* Cs<sub>2</sub>LiAlCl<sub>6</sub> in No. 225, +1.5% (111) biaxial strain: PET-OMAD-S+D3(BJ) (machine-learned potential) mean atomic volume 24.0 Å^3/atom
* BaCa<sub>2</sub>S<sub>3</sub> in No. 71: SOGGA mean atomic volume 25.4 Å^3/atom